Simulation summary

- amorphous HfO₂ with 6.7×10¹⁴ OH/cm², reaction O-H* + HfCp(NMe2)3 → O-Hf(C5H5)(NMe2)2* + HNMe2 (HfCp(NMe2)3 = (cyclopentadienyl)tris(dimethylamido)hafnium) at a full inhibitor layer of 3-hexyne (bound by hexyne + H* → C6H11*; 2.5 per nm²), 1.19 nm² periodic slab model: r2SCAN+rVV10 (remark: a surface atom is drawn up, over an unknown barrier; an unconfirmed saddle; one patch of a glass that a learned potential made) TS bond length of the reacting H–N pair 1.40 Å, TS bond length of the reacting Hf–O pair 2.54 Å, TS bond length of the reacting O–H pair 1.12 Å, TS bond length of the reacting Hf–N pair 2.14 Å